Simulation summary

VAgO₃ (space group Cmme) by PBE → net magnetization 0.00 μB/atom